{"compound": "FeCu2Al4(101) surface", "space_group": "I4/mmm", "system": "3.8 Å film", "method": "hybrid DFT (HSE06)", "work function [eV]": 4.45}
{"compound": "AuCu4", "space_group": "I4/mmm", "system": "(110) surface, 7.7 Å film", "method": "DFT (PBEsol)", "DOS within ~0.2 eV of EF [states/eV per atom]": 0.312}
{"compound": "BaAu2InSn", "system": "(100) film, about 9 Å thick, with Pt for the outermost Au", "method": "DFT (r2SCAN)", "work function [eV]": 3.66}
{"compound": "Ca3MgIn", "space_group": "Cmcm", "method": "PET-OMAD-S (machine-learned potential)", "remark": "without LO-TO splitting", "maximum zone-center phonon frequency (no LO-TO splitting) [cm-1]": 205}